First-principles data

δ′-SrSiO3 (P21/c), Mn on Sr's site, site 4e at 0.26 0.59 0.34 | HSE (remark: further charges may be stable) | (+1/0) donor level above the valence band 1.38 eV | (+1/0) donor level below the conduction band 5.13 eV | (0/-2) transition level above the valence band 5.63 eV | (0/-2) transition level below the conduction band 0.88 eV
ZrO2 (Pca21), C on O's site, site 4a at 0.13 0.43 0.36 | DD-RSH-CAM (remark: further charges may be stable) | (0/-2) transition level above the valence band 3.85 eV | (0/-2) transition level below the conduction band 2.60 eV
CrVO4-type indium phosphate, Li(i), in the growth that favours it most | r2SCAN with HSE06 band edges (remark: further charges may be stable) | charge-state +1 formation energy (EF at the VB maximum) -2.93 eV
NiTeO4 (No. 74) | r2SCAN+U+rVV10 | layer exfoliation energy 11.5 meV/Å² | energy per atom required to isolate a layer from the bulk 18 meV atom⁻¹ | E_exf (lower-energy stacking) 55.7 meV/Å²
full-Heusler Ni2MnGe(100), terminated by half a layer of Ni over MnGe | r²SCAN | WF 4.32 eV
Sr6ScCr(BO3)6 (No. 148) | r2SCAN+U | E_hull 0.0 meV atom⁻¹ | volumetric mass density 4.25 g/cm^3
Pr4Ga2O9 (P21/c), O vacancy, site 4e at 0.42 0.0 0.11 | r2SCAN with HSE06 band edges (remark: further charges may be stable; 4f levels left out) | (+2/+1) double donor level above the valence band 3.46 eV | (+2/+1) double donor level below the conduction band 1.69 eV | (+1/0) donor level above the valence band 4.43 eV | (+1/0) donor level below the conduction band 0.72 eV
ZrS1.744O0.256 (No. 164), randomly substituted solid solution | r2SCAN+rVV10 | average Zr–S nearest-neighbor distance 2.57 Å | average Zr–O nearest-neighbor distance 2.12 Å
Ti11Se4(20-1) (No. 12), terminated by Ti over Se | r²SCAN | WF 3.53 eV
BaAuP(10-12) (No. 194), terminated by AuP over 2 Ba | r2SCAN+rVV10 | directionally averaged tensile surface stress 0.2 N/m
cubic BAs (F-43m), As vacancy | r²SCAN (remark: v_As(0) can rearrange into a lower defect; v_As(-1) can rearrange into a lower defect) | (0/-1) acceptor level above the valence band 0.77 eV
InV2O5(100) (No. 63), terminated by InV2O5 over InV2O5 | r²SCAN | site-projected magnetic moment of the outermost V atoms 1.33 μB